Relaxed structures from a DFT study of randomly placed Ge atoms on Al sites in NiAl (Pm-3m); 11.8 per 100 lattice sites, or 24% of the Al sites

They can include metastable forms, forms that only their symmetry keeps from distorting, and reference structures, such as a clean host or a free molecule. Many lattices were held, and may come from another functional. Learned potentials proposed many of the starting structures, and made any amorphous part.

A periodic cell (81 Al, 25 Ge and 106 Ni atoms), relaxed in PBEsol with the lattice free:
212
Lattice="0.0019 -11.5277 5.7229 2.8713 -5.7659 -11.4488 14.3448 2.8794 2.8611" pbc="T T T"
Al 4.298 -7.229 -10.06
Al 10.044 -4.327 -9.982
Ni 2.867 -8.654 -8.56
Ni 5.702 -8.626 -8.566
Ni 2.897 -5.787 -8.57
Ni 5.724 -5.795 -8.563
Ni 8.624 -5.78 -8.6
Ni 11.468 -5.785 -8.587
Al 4.337 -12.979 -7.177
Al 4.324 -10.134 -7.183
Al 7.147 -10.092 -7.157
Al 7.201 -7.224 -7.179
Al 12.905 -7.213 -7.156
Al 4.343 -4.333 -7.161
Al 7.21 -4.319 -7.19
Al 12.914 -4.337 -7.16
Ge 4.302 -7.183 -7.128
Al 10.054 -7.178 -7.121
Al 10.038 -4.323 -7.135
Al 15.782 -4.305 -7.134
Ni 2.852 -14.384 -5.716
Ni 5.741 -14.414 -5.723
Ni 2.828 -11.578 -5.739
Ni 5.723 -11.531 -5.718
Ni 8.639 -11.526 -5.739
Ni 11.476 -11.514 -5.734
Ni 5.697 -8.656 -5.712
Ni 8.619 -8.67 -5.747
Ni 11.494 -8.673 -5.741
Ni 14.391 -8.658 -5.67
Ni 2.922 -8.647 -5.705
Ni 17.16 -8.6 -5.729
Ni 5.837 -5.764 -5.688
Ni 8.589 -5.804 -5.693
Ni 11.494 -5.765 -5.726
Ni 14.374 -5.796 -5.715
Ni 2.757 -5.694 -5.684
Ni 2.794 -2.927 -5.721
Ni 5.793 -2.866 -5.708
Ni 11.483 -2.887 -5.714
Ni 14.347 -2.873 -5.742
Ni 8.604 -2.819 -5.663
Ge 15.862 -10.16 -4.38
Ge 4.308 -4.328 -4.379
Ge 15.773 -1.45 -4.363
Al 4.315 -15.863 -4.3
Al 7.166 -15.853 -4.285
Al 4.329 -13.01 -4.321
Al 7.162 -12.975 -4.302
Ge 10.052 -12.963 -4.302
Al 12.933 -12.985 -4.291
Ge 4.296 -10.125 -4.295
Al 7.188 -10.137 -4.297
Al 10.021 -10.064 -4.297
Ge 12.864 -10.087 -4.293
Ge 7.191 -7.301 -4.295
Al 4.298 -7.171 -4.275
Al 10.08 -7.221 -4.293
Al 12.893 -7.195 -4.284
Al 10.081 -4.36 -4.296
Ge 7.258 -4.313 -4.294
Al 12.923 -4.314 -4.291
Al 15.753 -4.316 -4.304
Ge 10.105 -1.425 -4.292
Al 12.924 -1.443 -4.299
Ge 15.781 -7.151 -4.217
Ge 1.345 -4.201 -4.175
Ni 8.632 -14.395 -2.88
Ni 11.478 -14.397 -2.869
Ni 14.336 -14.416 -2.862
Ni 5.699 -11.54 -2.859
Ni 8.643 -11.533 -2.863
Ni 11.461 -11.52 -2.855
Ni 14.38 -11.462 -2.894
Ni 2.883 -8.66 -2.894
Ni 5.721 -8.658 -2.895
Ni 14.404 -8.728 -2.911
Ni 8.591 -5.812 -2.895
Ni 11.484 -5.771 -2.862
Ni 2.828 -5.708 -2.908
Ni 5.777 -5.733 -2.917
Ni 5.697 -2.959 -2.878
Ni 11.463 -2.873 -2.873
Ni 8.608 -2.816 -2.926
Ni 2.876 -14.403 -2.842
Ni 5.734 -14.402 -2.838
Ni 2.894 -11.542 -2.849
Ni 8.607 -8.669 -2.844
Ni 11.473 -8.672 -2.845
Ni 14.331 -5.755 -2.846
Ni 2.98 -2.919 -2.808
Ni 14.398 -2.85 -2.824
Al 7.206 -12.962 -1.468
Al 15.793 -12.994 -1.469
Al 10.026 -4.321 -1.451
Al 12.874 -1.442 -1.459
Ge 4.297 -12.993 -1.418
Al 10.057 -13.002 -1.426
Al 12.922 -12.962 -1.442
Al 1.438 -10.078 -1.422
Al 4.291 -10.051 -1.406
Al 7.14 -10.1 -1.439
Ge 10.032 -10.096 -1.42
Al 12.92 -10.091 -1.403
Ge 15.787 -10.097 -1.367
Al 1.442 -7.209 -1.405
Al 4.298 -7.219 -1.445
Al 7.164 -7.215 -1.416
Al 10.044 -7.182 -1.437
Al 12.911 -7.221 -1.434
Al 15.754 -7.232 -1.405
Ge 4.325 -4.411 -1.383
Ge 15.784 -4.384 -1.437
Al 1.425 -4.311 -1.398
Al 7.217 -4.328 -1.424
Al 12.873 -4.327 -1.445
Al 7.183 -1.478 -1.447
Al 1.446 -1.448 -1.434
Ge 4.328 -1.38 -1.429
Al 10.042 -1.432 -1.404
Ni 2.886 -11.542 -0.009
Ni 5.703 -11.541 -0.031
Ni 8.621 -11.542 0.019
Ni 11.473 -11.522 -0.007
Ni 14.367 -11.534 0
Ni 8.624 -8.662 -0.029
Ni 11.458 -8.657 -0.019
Ni 14.346 -8.651 0.008
Ni 2.866 -8.627 0.008
Ni 5.731 -8.634 -0.009
Ni 2.871 -5.766 0.009
Ni 5.74 -5.78 -0.001
Ni 8.608 -5.769 -0.014
Ni 11.464 -5.772 -0.011
Ni 14.354 -5.765 -0.015
Ni 2.936 -2.877 -0.045
Ni 5.723 -2.884 -0.022
Ni 8.591 -2.872 0.009
Ni 11.462 -2.9 -0.019
Ni 14.384 -2.947 -0.042
Ni 0.005 -0.01 -0.01
Ni 2.875 -0.007 -0.007
Ni 5.756 0.001 0.001
Ni 8.579 -0.014 0.005
Ni 11.504 0.014 0.032
Ni 14.229 0.083 0.075
Ge 12.916 -1.529 1.34
Al 4.273 -12.946 1.432
Ge 7.099 -12.887 1.44
Al 1.451 -10.096 1.424
Al 4.299 -10.065 1.43
Al 12.909 -10.085 1.436
Al 7.162 -10.05 1.388
Al 1.425 -7.19 1.429
Al 4.314 -7.206 1.441
Al 7.183 -7.212 1.425
Al 10.031 -7.206 1.429
Al 12.905 -7.214 1.419
Al 7.173 -4.356 1.396
Al 12.912 -4.374 1.413
Al 1.459 -4.306 1.418
Al 10.043 -4.329 1.418
Ge 7.163 -1.453 1.435
Al 10.035 -1.447 1.43
Al 10.009 1.429 1.44
Al 1.43 -12.938 1.459
Al 10.044 -10.056 1.458
Al 15.749 -10.051 1.472
Al 4.304 -4.318 1.473
Al 4.28 -1.444 1.46
Ge 12.874 1.519 1.453
Ni 8.593 -11.536 2.843
Ni 11.473 -11.532 2.849
Ni 11.468 -5.78 2.848
Ni 11.515 -2.859 2.835
Ni 11.525 -0.037 2.833
Ni 14.266 -0.018 2.813
Ni 14.371 -11.553 2.856
Ni 2.888 -11.526 2.876
Ni 5.737 -11.467 2.894
Ni 5.754 -8.657 2.875
Ni 8.597 -8.671 2.876
Ni 2.863 -8.636 2.852
Ni 11.469 -8.641 2.859
Ni 14.342 -8.63 2.867
Ni 2.875 -5.771 2.85
Ni 5.754 -5.752 2.877
Ni 14.353 -5.78 2.858
Ni 8.604 -5.745 2.867
Ni 5.778 -2.886 2.866
Ni 8.588 -2.885 2.86
Ni 14.317 -2.857 2.859
Al 12.903 -10.075 4.247
Al 12.915 -4.364 4.247
Al 10.086 -4.31 4.249
Al 1.437 -10.083 4.296
Ge 7.184 -10.084 4.3
Al 10.062 -10.097 4.303
Al 4.278 -10.036 4.306
Al 4.306 -7.199 4.293
Al 7.183 -7.203 4.262
Al 10.043 -7.208 4.287
Al 12.899 -7.21 4.288
Ge 7.18 -4.322 4.282
Ge 12.905 -1.438 4.295
Ni 11.468 -8.653 5.73
Ni 14.341 -8.653 5.732
Ni 5.767 -8.637 5.73
Ni 8.588 -8.644 5.725
Ni 14.374 -5.804 5.689
Ni 11.45 -5.737 5.737
Al 12.914 -7.203 7.144

A periodic cell (81 Al, 25 Ge and 106 Ni atoms), relaxed in PBEsol with the lattice free:
212
Lattice="-2.8659 5.7429 -11.4815 2.8616 -11.4836 -5.7385 -14.3322 -2.8763 -0.0016" pbc="T T T"
Al -12.907 -7.188 -15.777
Al -10.042 -7.164 -15.813
Al -7.166 -7.174 -15.773
Al -4.301 -7.212 -15.761
Ge -4.273 -4.342 -15.848
Al -1.414 -4.325 -15.8
Al -7.211 -4.303 -15.72
Ni -8.602 -8.605 -14.352
Ni -14.364 -5.754 -14.363
Ni -5.676 -5.705 -14.354
Ni -14.351 -2.873 -14.377
Ni -2.91 -2.938 -14.365
Ni -11.461 -8.599 -14.337
Ni -8.641 -5.776 -14.315
Ni -0.033 -5.765 -14.337
Ni -11.433 -5.742 -14.29
Ni -2.892 -5.738 -14.323
Ni -11.446 -2.907 -14.279
Ni -5.661 -2.938 -14.348
Ni -8.625 -2.801 -14.265
Ge -12.981 -4.325 -12.988
Al -12.88 -10.063 -12.916
Al -10.023 -10.093 -12.921
Ge -10.032 -7.254 -12.916
Al -12.942 -7.221 -12.921
Al -7.129 -7.179 -12.928
Al -4.321 -7.223 -12.903
Ge -1.447 -7.189 -12.903
Ge -9.973 -4.303 -12.903
Al -7.152 -4.346 -12.912
Al -1.422 -4.286 -12.91
Al -15.761 -1.443 -12.909
Al -12.946 -1.399 -12.931
Ge -10.123 -1.356 -12.917
Ge -7.064 -1.447 -12.943
Al -4.258 -1.41 -12.922
Al -1.485 -1.425 -12.937
Al -7.164 1.441 -12.917
Al -4.298 1.422 -12.874
Ge -4.284 -4.323 -12.842
Ni -11.449 -5.743 -11.555
Ni -8.57 -2.82 -11.554
Ni -11.46 -8.613 -11.5
Ni -8.608 -8.6 -11.495
Ni -5.757 -8.609 -11.483
Ni -0.026 -8.613 -11.473
Ni -8.618 -5.782 -11.511
Ni -2.857 -5.758 -11.481
Ni -0.029 -5.765 -11.485
Ni -14.333 -5.73 -11.506
Ni -5.72 -5.742 -11.476
Ni -14.291 -2.897 -11.459
Ni -11.531 -2.922 -11.512
Ni -5.714 -2.882 -11.488
Ni -2.881 -2.877 -11.475
Ni -11.497 0.019 -11.466
Ni -8.575 -0.045 -11.54
Ni -5.746 -0.016 -11.489
Ni -2.865 0.007 -11.467
Ni -14.333 2.883 -11.469
Ni -11.465 2.877 -11.467
Ni -8.593 2.89 -11.495
Ni -5.75 2.925 -11.536
Ni -2.852 2.867 -11.474
Ni -2.863 5.724 -11.483
Ni -2.854 -8.648 -11.449
Ni -14.327 -0.014 -11.448
Al -12.897 -10.053 -10.051
Al -10.039 -10.049 -10.087
Ge -4.386 -10.047 -10.138
Al -12.905 -7.218 -10.051
Ge -12.9 -4.4 -10.077
Al -9.983 -4.312 -10.058
Al -7.167 -4.309 -10.056
Ge -12.914 -1.395 -10.05
Al -10.007 -1.446 -10.091
Al -1.464 -1.44 -10.075
Al -10.018 1.433 -10.058
Al -7.169 1.429 -10.063
Al -4.316 1.439 -10.054
Al -7.216 -10.011 -10.044
Al -10.042 -7.182 -10.022
Al -7.169 -7.181 -10.033
Al -4.306 -7.153 -10.035
Al -1.444 -7.158 -10.003
Al -4.298 -4.306 -9.998
Al -1.427 -4.295 -10.038
Al -7.159 -1.442 -10.027
Al -4.308 -1.434 -10.038
Al -15.762 1.436 -10.03
Al -1.459 1.429 -10.032
Al -12.902 1.475 -10.036
Al -4.306 4.3 -10.045
Ni -11.509 -2.892 -8.737
Ni -11.458 -11.462 -8.591
Ni -8.64 -11.451 -8.571
Ni -5.684 -11.415 -8.575
Ni -2.904 -8.678 -8.649
Ni -11.464 -8.631 -8.596
Ni -8.631 -8.628 -8.585
Ni -5.691 -8.649 -8.606
Ni 0.005 -8.618 -8.619
Ni -14.312 -5.701 -8.575
Ni -11.473 -5.725 -8.614
Ni -8.592 -5.745 -8.616
Ni -5.744 -5.746 -8.602
Ni -2.87 -5.739 -8.599
Ni -0.003 -5.746 -8.609
Ni -14.285 -2.925 -8.609
Ni -8.603 -2.864 -8.618
Ni -5.746 -2.872 -8.6
Ni -2.863 -2.856 -8.596
Ni -14.326 -0.016 -8.619
Ni -11.46 -0.03 -8.636
Ni -8.619 -0.025 -8.609
Ni -5.745 0.002 -8.624
Ni -2.864 -0.014 -8.61
Ni -8.598 2.858 -8.625
Ni -5.719 2.875 -8.595
Ni -2.888 2.887 -8.595
Al -10.038 -12.949 -7.159
Ge -10.055 -10.049 -7.172
Al -7.17 -10.037 -7.162
Al -1.413 -10.02 -7.188
Al 1.441 -10.018 -7.17
Al -12.896 -7.207 -7.176
Al -7.166 -7.184 -7.181
Al -1.448 -7.185 -7.176
Al 1.389 -7.171 -7.164
Al -10.037 -7.146 -7.193
Al -4.29 -7.149 -7.169
Ge -12.799 -4.283 -7.157
Al -10.002 -4.32 -7.206
Al -7.177 -4.31 -7.192
Al -4.306 -4.308 -7.17
Al -1.426 -4.324 -7.208
Ge -10.058 -1.474 -7.249
Al -12.913 -1.431 -7.154
Al -7.144 -1.434 -7.17
Al -4.346 -1.442 -7.171
Ge -1.488 -1.424 -7.192
Al -7.181 1.42 -7.214
Al -4.303 1.405 -7.212
Al -10.042 1.458 -7.195
Al -1.431 1.455 -7.183
Ge -4.291 -10.032 -7.104
Ni -8.622 -11.471 -5.751
Ni -0.004 -11.539 -5.804
Ni -8.618 -8.632 -5.75
Ni -14.324 -2.921 -5.77
Ni 0.012 -2.799 -5.783
Ni -11.421 -0.054 -5.757
Ni -14.331 -0.009 -5.753
Ni -8.67 -0.047 -5.777
Ni -2.87 0.001 -5.751
Ni -11.468 -11.474 -5.744
Ni -5.717 -11.472 -5.729
Ni -2.877 -11.475 -5.724
Ni -11.451 -8.629 -5.745
Ni -5.713 -8.614 -5.74
Ni -2.862 -8.63 -5.716
Ni -0.014 -8.628 -5.733
Ni -11.461 -5.717 -5.689
Ni -8.61 -5.745 -5.687
Ni -5.744 -5.742 -5.729
Ni -2.842 -5.718 -5.721
Ni -0.027 -5.719 -5.73
Ni -5.756 -2.895 -5.725
Ni -2.846 -2.877 -5.749
Ni -8.648 -2.831 -5.711
Ni -5.725 0.046 -5.708
Ni -11.417 -2.825 -5.647
Al -10.031 -10.097 -4.296
Al -7.164 -10.052 -4.317
Ge -10.025 -7.261 -4.309
Al -12.911 -7.2 -4.326
Al -7.144 -7.222 -4.328
Al -4.279 -7.184 -4.317
Al -1.427 -7.18 -4.305
Al 1.406 -7.188 -4.307
Ge -10.033 -4.297 -4.314
Ge -7.108 -4.32 -4.299
Al -4.29 -4.31 -4.297
Ge -1.435 -4.271 -4.312
Al -4.311 -1.455 -4.332
Al -12.937 -1.403 -4.295
Al -7.152 -1.423 -4.315
Al -1.463 -1.406 -4.306
Ge -4.227 1.428 -4.3
Al -1.399 1.439 -4.305
Ge -12.956 -4.297 -4.239
Ge -10.023 -1.333 -4.204
Ni -11.45 -5.744 -2.938
Ni -8.639 -5.712 -2.94
Ni -2.837 -5.718 -2.88
Ni -0.02 -5.692 -2.895
Ni -11.45 -2.861 -2.903
Ni -8.604 -2.893 -2.926
Ni -5.744 -2.878 -2.877
Ni -0.014 -2.881 -2.862
Ni -5.786 0.093 -2.926
Ni -5.713 -5.788 -2.831
Ni -14.336 -2.881 -2.844
Ni -2.869 -2.828 -2.831
Ni -2.857 -0.034 -2.832
Ge -4.389 -1.414 -1.466
Al -12.847 -4.323 -1.4
Al -10.04 -4.289 -1.405
Al -7.179 -4.281 -1.412
Al -7.201 -1.453 -1.437
Al -10.028 -1.427 -1.405
Ge -1.367 -1.443 -1.423

A periodic cell (81 Al, 25 Ge and 106 Ni atoms), relaxed in PBEsol with the lattice free:
212
Lattice="-0.0102 -5.7101 11.4991 -8.6296 8.5865 5.7679 -11.4898 -8.5785 -2.8713" pbc="T T T"
Ge -12.847 -7.209 -1.438
Al -10.025 -7.176 -1.406
Ni -11.496 -5.649 -0.067
Ni -11.485 -8.593 0.013
Ni -14.301 -5.742 -0.032
Ni -8.646 -5.681 -0.008
Ni -8.64 -2.884 -0.003
Ni -5.744 -2.844 0.022
Al -10.052 -7.149 1.42
Al -15.766 -4.307 1.416
Ge -10.068 -4.296 1.442
Al -7.157 -4.296 1.413
Al -7.196 -1.461 1.443
Al -12.929 -1.436 1.443
Al -10.07 -1.403 1.439
Al -1.428 -1.438 1.431
Al -12.904 -7.123 1.463
Al -12.955 -4.301 1.49
Al -4.328 -4.296 1.457
Al -4.307 -1.447 1.451
Ge -4.311 1.434 1.509
Ni -8.608 -8.592 2.872
Ni -11.477 -8.531 2.911
Ni -14.413 -5.744 2.946
Ni -8.653 -5.651 2.932
Ni -5.758 -5.715 2.885
Ni -17.215 -2.86 2.888
Ni -11.484 -2.871 2.871
Ni -8.656 -2.911 2.908
Ni -5.748 -2.859 2.884
Ni -14.371 -2.848 2.883
Ni -2.862 -2.841 2.882
Ni -17.255 0.013 2.887
Ni -14.352 0.019 2.909
Ni -11.515 0.018 2.892
Ni -8.622 0.019 2.861
Ni -5.783 0.037 2.86
Ni -2.835 0.029 2.868
Ni -5.787 2.834 2.871
Ni -8.605 2.905 2.923
Ni -11.422 -5.711 2.97
Al -12.918 -10.043 4.311
Al -10.051 -10.02 4.311
Ge -9.971 -7.199 4.324
Al -7.161 -7.174 4.316
Ge -12.934 -7.136 4.322
Al -12.938 -4.252 4.337
Ge -7.135 -4.274 4.308
Al -4.276 -4.286 4.308
Ge -15.793 -4.214 4.321
Al -18.683 -1.441 4.325
Al -15.808 -1.377 4.331
Al -12.937 -1.438 4.323
Al -10.067 -1.39 4.289
Al -7.197 -1.405 4.3
Al -4.305 -1.409 4.307
Al -1.429 -1.413 4.336
Al -15.83 1.446 4.337
Ge -12.929 1.436 4.344
Al -10.044 1.419 4.311
Al -4.304 1.427 4.316
Ge -10.146 4.302 4.252
Ge -7.116 4.283 4.341
Ge -10.133 -4.202 4.414
Al -7.202 1.421 4.371
Al -12.974 4.329 4.365
Ni -14.364 -8.554 5.735
Ni -11.499 -8.539 5.713
Ni -11.474 -5.761 5.731
Ni -14.426 -5.739 5.698
Ni -8.63 -5.667 5.71
Ni -5.773 -5.692 5.73
Ni -5.757 -2.86 5.719
Ni -2.874 -2.842 5.749
Ni -5.764 -0.003 5.748
Ni -8.682 2.949 5.715
Ni -8.683 5.662 5.729
Ni -11.472 -11.46 5.762
Ni -8.609 -8.588 5.754
Ni -17.238 -2.858 5.754
Ni -8.628 -2.857 5.76
Ni -14.38 -2.845 5.763
Ni -11.521 -2.797 5.823
Ni -17.25 0.009 5.781
Ni -14.367 0.045 5.76
Ni -11.503 0.01 5.762
Ni -8.642 -0.023 5.767
Ni -2.872 0.029 5.785
Ni -14.355 2.84 5.77
Ni -11.491 2.885 5.76
Ni -5.7 2.858 5.802
Ni -11.48 5.697 5.792
Ni -8.609 8.559 5.754
Al -4.316 -4.284 7.146
Al -12.94 -9.992 7.155
Al -10.076 -9.968 7.162
Al -15.812 -7.127 7.233
Al -12.943 -7.137 7.218
Al -10.062 -7.144 7.223
Al -7.187 -7.131 7.184
Al -4.327 -7.103 7.174
Al -15.778 -4.284 7.222
Al -12.942 -4.299 7.16
Al -10.067 -4.311 7.237
Al -7.191 -4.281 7.214
Al -1.466 -4.297 7.186
Al -4.318 -1.464 7.184
Al -18.684 -1.399 7.208
Al -15.815 -1.423 7.206
Al -12.986 -1.4 7.211
Ge -10.067 -1.421 7.203
Al -7.165 -1.432 7.165
Ge -4.397 1.346 7.213
Al -12.94 1.443 7.241
Al -10.059 1.441 7.163
Al -7.237 1.439 7.187
Al -15.829 1.453 7.211
Al -7.2 4.295 7.184
Ge -10.081 4.299 7.264
Ni -8.602 -11.435 8.617
Ni -14.39 -8.55 8.636
Ni -8.606 -8.562 8.611
Ni -5.737 -8.569 8.605
Ni -17.287 -5.667 8.628
Ni -11.519 -5.706 8.641
Ni -8.623 -5.726 8.634
Ni -5.748 -5.701 8.627
Ni -2.896 -5.71 8.629
Ni -20.083 -2.888 8.64
Ni -17.29 -2.897 8.626
Ni -2.883 -2.862 8.626
Ni -11.51 -2.844 8.621
Ni -8.627 -2.826 8.635
Ni -14.403 0.014 8.642
Ni -11.478 0.02 8.64
Ni -8.639 -0.006 8.64
Ni -8.653 2.862 8.647
Ni -5.717 2.879 8.581
Ni -11.549 -11.368 8.688
Ni -11.518 -8.599 8.66
Ni -14.358 -5.691 8.661
Ni -14.366 -2.869 8.651
Ni -5.757 -2.848 8.658
Ni -5.783 -0.036 8.663
Ni -11.47 2.846 8.664
Ni -8.63 5.722 8.654
Ge -9.991 -9.988 9.989
Al -7.223 -4.315 10.045
Ge -4.32 -4.282 10.011
Al -1.442 -4.276 10.043
Al -12.951 -1.381 10.043
Ge -7.185 4.291 10.002
Al -7.149 -9.994 10.059
Ge -13.021 -9.93 10.069
Al -4.323 -7.154 10.081
Al -15.84 -7.119 10.08
Al -12.942 -7.138 10.083
Al -10.062 -7.114 10.071
Al -7.181 -7.143 10.074
Ge -18.701 -4.295 10.085
Al -15.822 -4.276 10.09
Ge -12.93 -4.268 10.062
Al -10.052 -4.28 10.073
Al -15.828 -1.448 10.079
Al -10.101 -1.446 10.098
Ge -7.193 -1.438 10.079
Al -4.282 -1.408 10.077
Al -12.969 1.441 10.081
Ge -10.063 1.426 10.088
Al -7.16 1.445 10.054
Al -10.091 4.331 10.117
Ni -14.399 -8.555 11.523
Ni -11.473 -8.621 11.487
Ni -17.295 -5.67 11.542
Ni -14.368 -5.703 11.491
Ni -11.517 -5.697 11.491
Ni -8.634 -5.707 11.526
Ni -5.737 -5.657 11.536
Ni -2.905 -5.661 11.511
Ni -17.296 -2.89 11.548
Ni -5.749 -2.905 11.519
Ni -2.881 -2.901 11.541
Ni -14.351 -2.846 11.504
Ni -11.54 -2.839 11.512
Ni -8.624 -2.844 11.5
Ni -14.38 -0.008 11.533
Ni -11.51 0.025 11.522
Ni -8.622 0.017 11.481
Ni -5.767 0.002 11.488
Ni -11.477 2.841 11.502
Ni -8.613 2.87 11.494
Al -12.95 -4.312 12.941
Al -10.103 -4.262 12.947
Ge -7.272 -4.271 12.946
Al -15.831 -1.429 12.95
Ge -12.952 -1.407 12.941
Al -10.052 -1.414 12.922
Al -7.194 -1.392 12.938
Al -4.357 -1.395 12.943
Al -15.81 -7.114 12.95
Ge -18.703 -4.253 13.042
Al -15.78 -4.281 12.955
Al -10.05 1.444 12.991
Al -7.196 1.415 12.959
Ni -14.355 -2.851 14.395
Ni -11.563 -2.847 14.373
Ni -11.547 0.021 14.36
Ni -8.626 -0.025 14.431
Ni -5.762 0.005 14.399
Ni -8.604 2.897 14.419
Al -7.198 1.423 15.836
Al -10.092 1.467 15.827
